Relaxed structures from a DFT study of F at the coincidence interface of Cu(111) with N-terminated WC-type TaN(0001)

They can include metastable forms and reference structures, such as a clean host or a free molecule. Learned potentials proposed many of the starting structures, and made any amorphous part.

A slab (Cu84FN36Ta27), relaxed in r2SCAN with the first 30 atoms held:
148
Lattice="7.5849 4.3791 0 -7.5849 4.3791 0 0 0 35.15" pbc="T T F"
Ta 0.838 1.462 13.418
Ta -1.683 2.925 13.418
Ta 3.374 2.925 13.418
Ta -4.218 4.389 13.418
Ta 0.839 4.39 13.418
Ta 5.895 4.39 13.418
Ta -1.69 5.841 13.418
Ta 3.366 5.841 13.418
Ta 0.846 7.304 13.418
N -3.373 2.926 14.565
N 1.684 2.925 14.565
N -0.845 7.305 14.565
N -0.845 1.466 14.683
N -5.901 4.385 14.675
N -0.845 4.385 14.675
N 4.212 4.385 14.675
N -3.373 5.845 14.683
N 1.684 5.845 14.683
Cu 0.448 0.782 16.236
Cu -0.899 2.927 16.236
Cu 4.157 2.927 16.236
Cu -4.612 5.067 16.236
Cu 0.445 5.067 16.236
Cu 5.502 5.067 16.236
Cu -2.08 5.161 16.236
Cu 2.977 5.161 16.236
Cu 1.629 7.306 16.236
Cu -3.373 2.926 16.441
Cu 1.684 2.925 16.441
Cu -0.845 7.305 16.441
F 0.843 1.468 3.719
Ta 0.842 1.467 5.585
N -0.879 1.467 6.378
N 1.702 2.957 6.378
N -5.883 4.355 6.378
N -0.827 4.356 6.512
N -3.406 5.846 6.512
N -0.827 7.334 6.513
N -3.337 2.986 6.574
N 4.248 4.325 6.575
N 1.616 5.846 6.574
Ta -1.687 5.845 7.466
Ta -1.665 2.864 7.595
Ta 3.304 2.938 7.594
Ta 0.884 4.336 7.595
Ta -4.28 4.373 7.594
Ta 5.921 4.449 7.594
Ta 3.37 5.845 7.595
Ta 0.885 7.355 7.594
N -0.951 1.467 9.135
N -3.377 2.918 9.134
N 1.737 3.018 9.135
N -5.848 4.293 9.136
N -0.841 4.379 9.09
N 4.208 4.394 9.134
N -3.381 5.845 9.09
N 1.693 5.846 9.134
N -0.84 7.313 9.09
Ta 0.841 1.467 10.396
Ta -1.693 2.922 10.522
Ta 3.368 2.933 10.522
Ta -4.216 4.379 10.522
Ta 0.847 4.388 10.522
Ta 5.892 4.389 10.522
Ta -1.687 5.846 10.503
Ta 3.369 5.846 10.543
Ta 0.847 7.302 10.522
N -0.835 1.466 11.919
N -3.372 2.928 11.941
N 1.678 2.916 11.913
N -5.907 4.394 11.918
N -0.848 4.391 11.936
N 4.213 4.383 11.946
N -3.367 5.845 11.937
N 1.681 5.845 11.947
N -0.848 7.3 11.932
Cu -5.908 4.387 18.298
Cu -0.851 4.387 18.299
Cu 4.206 4.387 18.299
Cu -2.109 2.177 18.367
Cu 0.392 2.203 18.365
Cu 2.948 2.177 18.367
Cu -3.364 4.403 18.365
Cu 1.692 4.403 18.365
Cu 6.749 4.403 18.365
Cu -2.136 6.582 18.365
Cu 0.42 6.556 18.367
Cu 2.921 6.582 18.365
Cu -0.855 1.47 20.435
Cu 1.67 1.462 20.412
Cu -4.652 3.665 20.411
Cu -2.112 3.661 20.412
Cu 0.405 3.665 20.411
Cu 2.944 3.661 20.412
Cu 5.461 3.665 20.411
Cu -3.384 5.849 20.436
Cu -0.858 5.842 20.412
Cu 1.673 5.849 20.435
Cu 4.198 5.842 20.412
Cu 0.416 8.04 20.412
Cu 0.408 0.742 22.487
Cu -3.385 2.932 22.474
Cu -0.857 2.934 22.487
Cu 1.671 2.932 22.474
Cu 4.2 2.934 22.487
Cu -4.651 5.121 22.487
Cu -2.121 5.121 22.487
Cu 0.405 5.121 22.487
Cu 2.936 5.121 22.487
Cu 5.462 5.121 22.487
Cu -0.857 7.311 22.474
Cu 1.671 7.313 22.487
Cu -2.124 2.204 24.549
Cu 0.406 2.204 24.549
Cu 2.933 2.204 24.549
Cu -3.388 4.392 24.549
Cu 1.669 4.392 24.549
Cu 6.726 4.392 24.549
Cu -2.122 6.584 24.549
Cu 0.404 6.583 24.549
Cu 2.935 6.584 24.549
Cu -5.916 4.393 24.551
Cu -0.859 4.393 24.551
Cu 4.197 4.393 24.551
Cu -0.859 1.476 26.608
Cu 1.67 1.476 26.61
Cu -4.651 3.665 26.61
Cu -2.123 3.665 26.609
Cu 0.405 3.665 26.61
Cu 2.933 3.665 26.609
Cu 5.462 3.665 26.61
Cu -3.387 5.855 26.608
Cu -0.859 5.855 26.61
Cu 1.67 5.855 26.608
Cu 4.198 5.855 26.61
Cu 0.405 8.044 26.609
Cu 0.403 0.746 28.651
Cu -3.389 2.935 28.651
Cu -0.861 2.936 28.651
Cu 1.668 2.935 28.651
Cu 4.196 2.935 28.651
Cu -4.653 5.125 28.651
Cu -2.125 5.125 28.651
Cu 0.403 5.125 28.651
Cu 2.932 5.125 28.651
Cu 5.46 5.125 28.651
Cu -0.861 7.314 28.651
Cu 1.667 7.315 28.651

A slab (Cu84N36Ta27), relaxed in r2SCAN with the first 30 atoms held:
147
Lattice="7.5849 4.3791 0 -7.5849 4.3791 0 0 0 35.15" pbc="T T F"
Ta 0.838 1.462 13.418
Ta -1.683 2.925 13.418
Ta 3.374 2.925 13.418
Ta -4.218 4.389 13.418
Ta 0.839 4.39 13.418
Ta 5.895 4.39 13.418
Ta -1.69 5.841 13.418
Ta 3.366 5.841 13.418
Ta 0.846 7.304 13.418
N -3.373 2.926 14.565
N 1.684 2.925 14.565
N -0.845 7.305 14.565
N -0.845 1.466 14.683
N -5.901 4.385 14.675
N -0.845 4.385 14.675
N 4.212 4.385 14.675
N -3.373 5.845 14.683
N 1.684 5.845 14.683
Cu 0.448 0.782 16.236
Cu -0.899 2.927 16.236
Cu 4.157 2.927 16.236
Cu -4.612 5.067 16.236
Cu 0.445 5.067 16.236
Cu 5.502 5.067 16.236
Cu -2.08 5.161 16.236
Cu 2.977 5.161 16.236
Cu 1.629 7.306 16.236
Cu -3.373 2.926 16.441
Cu 1.684 2.925 16.441
Cu -0.845 7.305 16.441
Ta 0.841 1.465 5.663
N -0.885 1.466 6.345
N 1.704 2.961 6.345
N -5.88 4.349 6.345
N -3.358 2.95 6.541
N -0.813 4.331 6.525
N 4.227 4.36 6.54
N -3.435 5.845 6.525
N 1.656 5.844 6.541
N -0.813 7.359 6.525
Ta -1.687 5.844 7.532
Ta -1.688 2.892 7.6
Ta 3.34 2.943 7.599
Ta -4.244 4.368 7.6
Ta 0.87 4.369 7.599
Ta 5.897 4.419 7.599
Ta 3.369 5.845 7.57
Ta 0.87 7.321 7.6
N -0.951 1.466 9.122
N -3.369 2.933 9.13
N 1.736 3.017 9.122
N -5.849 4.294 9.123
N -0.848 4.391 9.112
N 4.216 4.378 9.13
N -3.367 5.845 9.111
N 1.675 5.845 9.13
N -0.848 7.299 9.112
Ta 0.841 1.466 10.391
Ta -1.691 2.921 10.521
Ta 3.366 2.93 10.521
Ta -4.219 4.38 10.521
Ta 0.847 4.385 10.521
Ta 5.895 4.39 10.521
Ta -1.687 5.845 10.52
Ta 3.369 5.845 10.533
Ta 0.846 7.305 10.521
N -0.833 1.466 11.919
N -3.373 2.925 11.938
N 1.677 2.914 11.914
N -5.908 4.396 11.918
N -0.846 4.387 11.942
N 4.212 4.385 11.943
N -3.371 5.845 11.943
N 1.684 5.845 11.944
N -0.846 7.303 11.937
Cu -5.907 4.387 18.298
Cu -0.85 4.387 18.298
Cu 4.207 4.387 18.298
Cu -2.108 2.178 18.367
Cu 0.393 2.203 18.365
Cu 2.949 2.178 18.367
Cu -3.363 4.403 18.365
Cu 1.693 4.404 18.365
Cu 6.75 4.404 18.365
Cu -2.135 6.582 18.365
Cu 0.42 6.557 18.367
Cu 2.921 6.582 18.365
Cu -0.855 1.471 20.435
Cu 1.67 1.463 20.412
Cu -4.651 3.665 20.411
Cu -2.112 3.661 20.412
Cu 0.405 3.665 20.411
Cu 2.945 3.661 20.412
Cu 5.462 3.665 20.411
Cu -3.383 5.85 20.435
Cu -0.858 5.842 20.412
Cu 1.674 5.85 20.435
Cu 4.199 5.842 20.412
Cu 0.417 8.04 20.412
Cu 0.408 0.742 22.487
Cu -3.385 2.933 22.474
Cu -0.857 2.935 22.486
Cu 1.671 2.933 22.474
Cu 4.2 2.935 22.486
Cu -4.652 5.122 22.486
Cu -2.121 5.121 22.487
Cu 0.405 5.122 22.486
Cu 2.936 5.121 22.487
Cu 5.462 5.122 22.486
Cu -0.857 7.312 22.474
Cu 1.671 7.314 22.486
Cu -2.125 2.205 24.548
Cu 0.405 2.205 24.549
Cu 2.932 2.205 24.548
Cu -3.388 4.393 24.548
Cu 1.668 4.393 24.549
Cu 6.725 4.393 24.549
Cu -2.123 6.585 24.549
Cu 0.403 6.584 24.548
Cu 2.934 6.585 24.548
Cu -5.917 4.394 24.551
Cu -0.86 4.394 24.551
Cu 4.196 4.394 24.551
Cu -0.86 1.477 26.608
Cu 1.668 1.477 26.609
Cu -4.653 3.667 26.609
Cu -2.124 3.667 26.609
Cu 0.404 3.667 26.609
Cu 2.932 3.666 26.609
Cu 5.461 3.667 26.609
Cu -3.388 5.856 26.608
Cu -0.86 5.856 26.609
Cu 1.668 5.856 26.608
Cu 4.196 5.856 26.609
Cu 0.404 8.046 26.609
Cu 0.401 0.747 28.65
Cu -3.391 2.937 28.65
Cu -0.863 2.937 28.65
Cu 1.666 2.937 28.65
Cu 4.194 2.937 28.65
Cu -4.655 5.126 28.65
Cu -2.127 5.126 28.65
Cu 0.401 5.126 28.65
Cu 2.93 5.126 28.65
Cu 5.458 5.126 28.65
Cu -0.863 7.316 28.65
Cu 1.665 7.316 28.65

A slab (Cu84FN36Ta27), relaxed in r2SCAN with the first 30 atoms held:
148
Lattice="7.5849 4.3791 0 -7.5849 4.3791 0 0 0 35.15" pbc="T T F"
Ta 0.838 1.462 13.418
Ta -1.683 2.925 13.418
Ta 3.374 2.925 13.418
Ta -4.218 4.389 13.418
Ta 0.839 4.39 13.418
Ta 5.895 4.39 13.418
Ta -1.69 5.841 13.418
Ta 3.366 5.841 13.418
Ta 0.846 7.304 13.418
N -3.373 2.926 14.565
N 1.684 2.925 14.565
N -0.845 7.305 14.565
N -0.845 1.466 14.683
N -5.901 4.385 14.675
N -0.845 4.385 14.675
N 4.212 4.385 14.675
N -3.373 5.845 14.683
N 1.684 5.845 14.683
Cu 0.448 0.782 16.236
Cu -0.899 2.927 16.236
Cu 4.157 2.927 16.236
Cu -4.612 5.067 16.236
Cu 0.445 5.067 16.236
Cu 5.502 5.067 16.236
Cu -2.08 5.161 16.236
Cu 2.977 5.161 16.236
Cu 1.629 7.306 16.236
Cu -3.373 2.926 16.441
Cu 1.684 2.925 16.441
Cu -0.845 7.305 16.441
N -0.844 1.464 6.495
N -3.372 2.924 6.496
N 1.685 2.924 6.496
N -5.9 4.384 6.496
N -0.844 4.384 6.495
N 4.213 4.383 6.495
N -3.372 5.843 6.495
N 1.685 5.843 6.495
N -0.844 7.303 6.496
Ta 0.84 1.467 7.539
Ta -1.688 2.927 7.539
Ta 3.368 2.927 7.539
Ta -4.216 4.386 7.539
Ta 0.84 4.386 7.539
Ta 5.897 4.386 7.539
Ta -1.688 5.846 7.539
Ta 3.368 5.846 7.539
Ta 0.84 7.306 7.539
N -0.845 1.466 9.103
N -3.373 2.926 9.104
N 1.683 2.926 9.104
N -5.902 4.386 9.103
N -0.845 4.386 9.103
N 4.212 4.386 9.103
N -3.373 5.846 9.103
N 1.683 5.846 9.103
N -0.845 7.305 9.104
Ta 0.841 1.466 10.509
Ta -1.688 2.926 10.509
Ta 3.369 2.926 10.509
Ta -4.216 4.385 10.509
Ta 0.841 4.385 10.509
Ta 5.897 4.385 10.509
Ta -1.687 5.845 10.509
Ta 3.369 5.845 10.509
Ta 0.84 7.305 10.509
N -0.845 1.466 11.931
N -3.373 2.926 11.925
N 1.683 2.926 11.925
N -5.901 4.385 11.931
N -0.845 4.386 11.93
N 4.212 4.385 11.93
N -3.373 5.845 11.931
N 1.684 5.845 11.931
N -0.845 7.305 11.925
Cu -5.902 4.385 18.298
Cu -0.845 4.385 18.298
Cu 4.211 4.384 18.299
Cu -2.103 2.174 18.365
Cu 0.398 2.2 18.366
Cu 2.953 2.174 18.365
Cu -3.358 4.4 18.369
Cu 1.698 4.401 18.364
Cu 6.755 4.4 18.364
Cu -2.13 6.578 18.366
Cu 0.425 6.554 18.367
Cu 2.927 6.579 18.365
Cu -0.845 1.465 20.435
Cu 1.681 1.457 20.413
Cu -4.642 3.659 20.413
Cu -2.101 3.655 20.413
Cu 0.416 3.66 20.411
Cu 2.954 3.655 20.411
Cu 5.473 3.66 20.411
Cu -3.373 5.846 20.437
Cu -0.848 5.836 20.413
Cu 1.684 5.844 20.434
Cu 4.209 5.837 20.413
Cu 0.427 8.036 20.41
Cu 0.423 0.734 22.486
Cu -3.371 2.926 22.474
Cu -0.839 2.925 22.489
Cu 1.686 2.925 22.474
Cu 4.214 2.931 22.489
Cu -4.636 5.113 22.486
Cu -2.107 5.113 22.486
Cu 0.419 5.113 22.486
Cu 2.95 5.114 22.486
Cu 5.476 5.114 22.486
Cu -0.843 7.304 22.473
Cu 1.682 7.304 22.489
Cu -2.108 2.2 24.547
Cu 2.953 2.193 24.547
Cu -0.846 4.383 24.55
Cu 1.686 4.384 24.543
Cu 6.743 4.384 24.543
Cu -2.109 6.573 24.547
Cu 2.952 6.58 24.547
Cu 0.432 2.191 24.556
Cu -5.895 4.383 24.55
Cu -3.37 4.384 24.554
Cu 4.214 4.396 24.557
Cu 0.413 6.57 24.555
Cu -0.842 1.466 26.592
Cu 1.704 1.456 26.63
Cu -4.626 3.66 26.631
Cu -2.112 3.66 26.63
Cu 0.422 3.657 26.593
Cu 2.95 3.655 26.593
Cu 5.48 3.654 26.592
Cu -3.369 5.837 26.629
Cu -0.858 5.835 26.627
Cu 1.689 5.845 26.591
Cu 4.216 5.864 26.629
Cu 0.423 8.036 26.593
Cu 0.408 0.73 28.641
Cu -0.809 2.906 28.621
Cu 1.684 2.94 28.641
Cu 4.214 2.964 28.621
Cu 0.436 5.109 28.639
Cu 2.938 5.105 28.64
Cu 5.49 5.105 28.64
Cu -0.841 7.319 28.639
Cu 1.652 7.285 28.619
Cu -3.369 2.852 28.696
Cu -4.697 5.152 28.697
Cu -2.044 5.151 28.694
F -3.374 4.379 30.065

A slab (Cu83FN36Ta27), relaxed in r2SCAN with the first 30 atoms held:
147
Lattice="7.5849 4.3791 0 -7.5849 4.3791 0 0 0 35.15" pbc="T T F"
Ta 0.838 1.462 13.418
Ta -1.683 2.925 13.418
Ta 3.374 2.925 13.418
Ta -4.218 4.389 13.418
Ta 0.839 4.39 13.418
Ta 5.895 4.39 13.418
Ta -1.69 5.841 13.418
Ta 3.366 5.841 13.418
Ta 0.846 7.304 13.418
N -3.373 2.926 14.565
N 1.684 2.925 14.565
N -0.845 7.305 14.565
N -0.845 1.466 14.683
N -5.901 4.385 14.675
N -0.845 4.385 14.675
N 4.212 4.385 14.675
N -3.373 5.845 14.683
N 1.684 5.845 14.683
Cu 0.448 0.782 16.236
Cu -0.899 2.927 16.236
Cu 4.157 2.927 16.236
Cu -4.612 5.067 16.236
Cu 0.445 5.067 16.236
Cu 5.502 5.067 16.236
Cu -2.08 5.161 16.236
Cu 2.977 5.161 16.236
Cu 1.629 7.306 16.236
Cu -3.373 2.926 16.441
Cu 1.684 2.925 16.441
Cu -0.845 7.305 16.441
N -0.844 1.464 6.495
N -3.372 2.924 6.496
N 1.685 2.924 6.496
N -5.9 4.383 6.495
N -0.844 4.384 6.495
N 4.213 4.383 6.495
N -3.372 5.843 6.495
N 1.685 5.843 6.495
N -0.844 7.303 6.496
Ta 0.84 1.467 7.539
Ta -1.688 2.927 7.539
Ta 3.368 2.927 7.539
Ta -4.217 4.386 7.539
Ta 0.84 4.386 7.539
Ta 5.897 4.386 7.539
Ta -1.688 5.846 7.539
Ta 3.368 5.846 7.538
Ta 0.84 7.306 7.539
N -0.845 1.466 9.103
N -3.373 2.926 9.104
N 1.683 2.926 9.104
N -5.902 4.386 9.103
N -0.845 4.386 9.103
N 4.212 4.386 9.103
N -3.373 5.845 9.103
N 1.683 5.845 9.103
N -0.845 7.305 9.104
Ta 0.841 1.466 10.509
Ta -1.688 2.926 10.509
Ta 3.369 2.926 10.509
Ta -4.216 4.385 10.509
Ta 0.841 4.385 10.509
Ta 5.897 4.385 10.509
Ta -1.687 5.845 10.509
Ta 3.369 5.845 10.509
Ta 0.841 7.305 10.509
N -0.845 1.466 11.931
N -3.373 2.926 11.925
N 1.684 2.925 11.925
N -5.901 4.385 11.931
N -0.845 4.386 11.93
N 4.212 4.385 11.931
N -3.373 5.845 11.932
N 1.683 5.845 11.931
N -0.845 7.305 11.925
Cu -5.896 4.381 18.297
Cu -0.839 4.381 18.296
Cu 4.218 4.381 18.297
Cu -2.096 2.171 18.361
Cu 0.404 2.197 18.365
Cu 2.959 2.171 18.366
Cu -3.353 4.398 18.364
Cu 1.704 4.397 18.364
Cu 6.761 4.397 18.365
Cu -2.125 6.576 18.365
Cu 0.431 6.551 18.362
Cu 2.933 6.576 18.364
Cu -0.833 1.459 20.43
Cu 1.692 1.451 20.412
Cu -4.629 3.655 20.413
Cu -2.09 3.65 20.408
Cu 0.429 3.654 20.411
Cu 2.967 3.65 20.409
Cu 5.483 3.654 20.411
Cu -3.36 5.838 20.436
Cu -0.835 5.83 20.406
Cu 1.695 5.84 20.431
Cu 4.222 5.832 20.407
Cu 0.44 8.029 20.407
Cu 0.435 0.724 22.486
Cu -3.352 2.919 22.471
Cu -0.825 2.918 22.479
Cu 1.705 2.917 22.473
Cu 4.229 2.919 22.485
Cu -4.62 5.109 22.486
Cu -2.085 5.104 22.486
Cu 0.437 5.107 22.48
Cu 2.968 5.109 22.479
Cu 5.492 5.106 22.481
Cu -0.826 7.295 22.466
Cu 1.701 7.301 22.483
Cu -2.084 2.188 24.54
Cu 0.449 2.187 24.54
Cu -5.877 4.383 24.546
Cu -3.349 4.381 24.543
Cu 1.712 4.375 24.542
Cu 4.23 4.377 24.545
Cu 6.752 4.368 24.55
Cu -2.088 6.566 24.54
Cu 0.44 6.568 24.539
Cu 2.972 6.577 24.539
Cu 2.971 2.188 24.556
Cu -0.809 4.368 24.552
Cu 1.726 1.45 26.634
Cu -0.815 1.46 26.578
Cu 0.472 3.632 26.629
Cu 2.973 3.631 26.625
Cu 5.475 3.631 26.627
Cu -4.611 3.681 26.626
Cu -2.093 3.655 26.586
Cu -3.363 5.829 26.629
Cu -0.823 5.84 26.579
Cu 1.711 5.839 26.579
Cu 4.235 5.838 26.581
Cu 0.456 8.035 26.586
Cu 0.395 0.714 28.595
Cu -3.334 2.914 28.599
Cu -0.834 2.917 28.628
Cu -2.038 5.093 28.595
Cu 0.447 5.121 28.631
Cu 5.497 5.121 28.631
Cu 2.972 5.159 28.604
Cu -0.807 7.295 28.627
Cu 1.693 7.292 28.596
Cu 1.649 2.927 28.692
Cu 4.295 2.926 28.689
F 2.971 2.353 29.982

A slab (Cu84FN36Ta27), relaxed in r2SCAN with the first 30 atoms held:
148
Lattice="7.5849 4.3791 0 -7.5849 4.3791 0 0 0 35.15" pbc="T T F"
Ta 0.838 1.462 13.418
Ta -1.683 2.925 13.418
Ta 3.374 2.925 13.418
Ta -4.218 4.389 13.418
Ta 0.839 4.39 13.418
Ta 5.895 4.39 13.418
Ta -1.69 5.841 13.418
Ta 3.366 5.841 13.418
Ta 0.846 7.304 13.418
N -3.373 2.926 14.565
N 1.684 2.925 14.565
N -0.845 7.305 14.565
N -0.845 1.466 14.683
N -5.901 4.385 14.675
N -0.845 4.385 14.675
N 4.212 4.385 14.675
N -3.373 5.845 14.683
N 1.684 5.845 14.683
Cu 0.448 0.782 16.236
Cu -0.899 2.927 16.236
Cu 4.157 2.927 16.236
Cu -4.612 5.067 16.236
Cu 0.445 5.067 16.236
Cu 5.502 5.067 16.236
Cu -2.08 5.161 16.236
Cu 2.977 5.161 16.236
Cu 1.629 7.306 16.236
Cu -3.373 2.926 16.441
Cu 1.684 2.925 16.441
Cu -0.845 7.305 16.441
N -0.844 1.464 6.495
N -3.372 2.924 6.496
N 1.685 2.924 6.496
N -5.9 4.383 6.495
N -0.844 4.384 6.495
N 4.213 4.383 6.495
N -3.372 5.843 6.495
N 1.685 5.843 6.495
N -0.844 7.303 6.496
Ta 0.84 1.467 7.539
Ta -1.688 2.927 7.539
Ta 3.368 2.927 7.539
Ta -4.216 4.386 7.539
Ta 0.84 4.386 7.539
Ta 5.897 4.386 7.539
Ta -1.688 5.846 7.539
Ta 3.368 5.846 7.539
Ta 0.84 7.306 7.539
N -0.845 1.466 9.103
N -3.373 2.926 9.104
N 1.683 2.926 9.104
N -5.902 4.386 9.103
N -0.845 4.386 9.103
N 4.212 4.386 9.103
N -3.373 5.845 9.103
N 1.683 5.846 9.103
N -0.845 7.305 9.104
Ta 0.841 1.466 10.509
Ta -1.688 2.926 10.509
Ta 3.369 2.926 10.509
Ta -4.216 4.385 10.509
Ta 0.841 4.385 10.509
Ta 5.897 4.385 10.509
Ta -1.687 5.845 10.509
Ta 3.369 5.845 10.509
Ta 0.841 7.305 10.509
N -0.845 1.466 11.931
N -3.373 2.926 11.925
N 1.684 2.926 11.925
N -5.901 4.385 11.931
N -0.845 4.386 11.931
N 4.212 4.385 11.93
N -3.373 5.845 11.931
N 1.684 5.845 11.931
N -0.845 7.305 11.925
Cu -5.901 4.384 18.297
Cu -0.844 4.384 18.3
Cu 4.213 4.383 18.297
Cu -2.102 2.174 18.366
Cu 0.4 2.199 18.365
Cu 2.954 2.173 18.365
Cu -3.357 4.4 18.367
Cu 1.7 4.4 18.365
Cu 6.756 4.399 18.365
Cu -2.129 6.578 18.365
Cu 0.427 6.553 18.365
Cu 2.928 6.578 18.366
Cu -0.841 1.464 20.436
Cu 1.684 1.456 20.412
Cu -4.639 3.658 20.412
Cu -2.099 3.655 20.412
Cu 0.419 3.658 20.412
Cu 2.959 3.654 20.41
Cu 5.475 3.659 20.412
Cu -3.37 5.845 20.436
Cu -0.845 5.836 20.412
Cu 1.686 5.843 20.434
Cu 4.212 5.835 20.412
Cu 0.43 8.034 20.41
Cu 0.43 0.732 22.486
Cu -3.366 2.924 22.474
Cu -0.838 2.926 22.488
Cu 1.693 2.922 22.474
Cu 4.219 2.929 22.486
Cu -4.631 5.112 22.486
Cu -2.101 5.112 22.488
Cu 0.424 5.112 22.486
Cu 2.953 5.111 22.486
Cu 5.481 5.114 22.486
Cu -0.838 7.305 22.474
Cu 1.688 7.303 22.486
Cu 0.431 2.194 24.546
Cu 2.964 2.191 24.548
Cu 1.687 4.377 24.548
Cu 6.751 4.391 24.548
Cu -2.098 6.575 24.546
Cu 0.421 6.57 24.548
Cu 2.958 6.573 24.546
Cu -2.1 2.198 24.553
Cu -5.885 4.379 24.55
Cu -3.36 4.381 24.553
Cu -0.838 4.382 24.556
Cu 4.221 4.391 24.55
Cu -0.832 1.478 26.622
Cu 1.699 1.461 26.59
Cu -4.612 3.647 26.623
Cu 0.419 3.647 26.623
Cu -2.097 3.654 26.639
Cu 2.959 3.654 26.59
Cu 5.488 3.658 26.59
Cu -3.348 5.837 26.622
Cu -0.845 5.836 26.623
Cu 1.692 5.841 26.588
Cu 4.225 5.857 26.623
Cu 0.431 8.032 26.59
Cu 0.437 0.722 28.637
Cu 1.708 2.923 28.637
Cu 4.217 2.934 28.637
Cu -4.655 5.13 28.626
Cu 0.461 5.13 28.624
Cu 2.954 5.101 28.636
Cu 5.488 5.078 28.626
Cu -0.827 7.312 28.637
Cu 1.683 7.303 28.636
Cu -3.408 2.896 28.698
Cu -0.785 2.894 28.7
Cu -2.099 5.168 28.7
F -2.095 3.655 30.104

A slab (Cu84FN36Ta27), relaxed in r2SCAN with the first 30 atoms held:
148
Lattice="7.5849 4.3791 0 -7.5849 4.3791 0 0 0 35.15" pbc="T T F"
Ta 0.838 1.462 13.418
Ta -1.683 2.925 13.418
Ta 3.374 2.925 13.418
Ta -4.218 4.389 13.418
Ta 0.839 4.39 13.418
Ta 5.895 4.39 13.418
Ta -1.69 5.841 13.418
Ta 3.366 5.841 13.418
Ta 0.846 7.304 13.418
N -3.373 2.926 14.565
N 1.684 2.925 14.565
N -0.845 7.305 14.565
N -0.845 1.466 14.683
N -5.901 4.385 14.675
N -0.845 4.385 14.675
N 4.212 4.385 14.675
N -3.373 5.845 14.683
N 1.684 5.845 14.683
Cu 0.448 0.782 16.236
Cu -0.899 2.927 16.236
Cu 4.157 2.927 16.236
Cu -4.612 5.067 16.236
Cu 0.445 5.067 16.236
Cu 5.502 5.067 16.236
Cu -2.08 5.161 16.236
Cu 2.977 5.161 16.236
Cu 1.629 7.306 16.236
Cu -3.373 2.926 16.441
Cu 1.684 2.925 16.441
Cu -0.845 7.305 16.441
F -1.687 2.924 3.719
Ta -1.688 2.925 5.585
N -0.827 1.435 6.378
N -3.409 2.925 6.377
N -0.828 4.415 6.378
N 1.65 2.925 6.513
N 4.228 4.414 6.513
N -3.356 5.815 6.512
N -5.867 4.444 6.574
N 1.719 5.784 6.574
N -0.914 7.304 6.574
Ta 3.369 2.925 7.466
Ta 0.776 1.453 7.594
Ta -4.194 4.323 7.594
Ta 0.775 4.397 7.594
Ta 5.941 4.435 7.594
Ta -1.645 5.795 7.595
Ta 3.391 5.907 7.593
Ta 0.841 7.304 7.594
N -0.791 1.373 9.136
N -3.48 2.926 9.135
N 1.675 2.925 9.09
N -5.906 4.378 9.134
N 4.216 4.392 9.09
N -0.792 4.478 9.135
N -3.369 5.838 9.09
N 1.679 5.853 9.134
N -0.836 7.305 9.134
Ta -1.688 2.926 10.396
Ta 0.84 1.459 10.522
Ta 3.369 2.926 10.503
Ta -4.221 4.381 10.522
Ta 0.84 4.392 10.522
Ta 5.904 4.383 10.522
Ta -1.681 5.848 10.522
Ta 3.364 5.849 10.522
Ta 0.84 7.305 10.543
N -0.85 1.475 11.919
N -3.361 2.925 11.913
N 1.69 2.926 11.932
N -5.9 4.387 11.946
N -0.85 4.376 11.918
N 4.209 4.38 11.936
N -3.376 5.85 11.937
N 1.685 5.843 11.947
N -0.847 7.305 11.941
Cu -5.902 4.385 18.299
Cu -0.845 4.385 18.298
Cu 4.211 4.385 18.298
Cu -2.103 2.175 18.366
Cu 0.398 2.2 18.366
Cu 2.954 2.175 18.366
Cu -3.358 4.401 18.365
Cu 1.698 4.401 18.365
Cu 6.755 4.401 18.366
Cu -2.13 6.579 18.366
Cu 0.425 6.555 18.366
Cu 2.926 6.579 18.366
Cu -0.845 1.467 20.435
Cu 1.68 1.459 20.412
Cu -4.641 3.661 20.412
Cu -2.102 3.657 20.411
Cu 0.415 3.661 20.412
Cu 2.955 3.657 20.412
Cu 5.472 3.661 20.412
Cu -3.373 5.846 20.435
Cu -0.848 5.838 20.412
Cu 1.683 5.846 20.435
Cu 4.209 5.838 20.412
Cu 0.426 8.036 20.412
Cu 0.421 0.737 22.487
Cu -3.371 2.927 22.474
Cu -0.843 2.929 22.486
Cu 1.685 2.927 22.474
Cu 4.213 2.929 22.487
Cu -4.638 5.116 22.487
Cu -2.107 5.116 22.487
Cu 0.419 5.116 22.487
Cu 2.95 5.116 22.487
Cu 5.476 5.116 22.487
Cu -0.843 7.306 22.474
Cu 1.685 7.308 22.486
Cu -2.107 2.198 24.549
Cu 0.423 2.199 24.549
Cu 2.949 2.198 24.549
Cu -3.371 4.386 24.549
Cu 1.686 4.386 24.549
Cu 6.742 4.386 24.549
Cu -2.106 6.578 24.549
Cu 0.421 6.577 24.549
Cu 2.951 6.578 24.549
Cu -5.9 4.387 24.551
Cu -0.843 4.387 24.551
Cu 4.214 4.387 24.551
Cu -0.84 1.47 26.608
Cu 1.688 1.469 26.609
Cu -4.632 3.659 26.61
Cu -2.104 3.659 26.61
Cu 0.424 3.659 26.61
Cu 2.952 3.659 26.609
Cu 5.481 3.659 26.61
Cu -3.368 5.849 26.608
Cu -0.84 5.849 26.609
Cu 1.688 5.849 26.608
Cu 4.216 5.848 26.61
Cu 0.424 8.038 26.609
Cu 0.423 0.739 28.651
Cu -3.369 2.929 28.651
Cu -0.841 2.929 28.651
Cu 1.688 2.929 28.651
Cu 4.216 2.929 28.651
Cu -4.633 5.118 28.651
Cu -2.105 5.118 28.651
Cu 0.423 5.118 28.651
Cu 2.952 5.118 28.651
Cu 5.48 5.118 28.651
Cu -0.841 7.308 28.651
Cu 1.687 7.308 28.651
